DFT results

Q: What does GW (G₀W₀@PBEsol) give for Al2AsSb [P-4m2]?
A: The computed smallest direct gap is 1.246 eV.

Task: estimate the r²SCAN+D4 result for Al2PSb [P3m1] (at 0.5 GPa).
Answer: volume 24.3 Å³/atom

Task: estimate the DFT-PBEsol result for K8TeSe3 [Pm-3m] (remark: doubtful).
Answer: hole mass (harmonic mean over directions) 2.668 m_e

Q: What does DFT-PBE give for pyrite-type RhSe2?
A: The density of states within about 0.4 eV of the Fermi level is 0.666 states/eV per atom.

Task: estimate the DFT-r2SCAN result for cristobalite-type BPO4 [I-4] (+1.5% biaxial strain in the (110) plane, other dimensions held) (remark: doubtful).
Answer: shortest distance from P to its first shell of neighbours 1.529 Å and longest distance from P to its first shell of neighbours 1.529 Å

Q: What does GW (G₀W₀@PBE) give for niningerite (MgS) (at 10 GPa)?
A: The computed band gap is 4.56 eV.

Task: estimate the PET-OMAD-S (machine-learned potential) result for Sr4SeO3 [Pm-3m].
Answer: bulk modulus 64 GPa

Task: estimate the DFT-PBE result for Al3Hf [Fmmm].
Answer: volume 17.4 Å³/atom